Ni2AuIn (space group P4/mmm) by SCAN → calculated band gap Eg 0.00 eV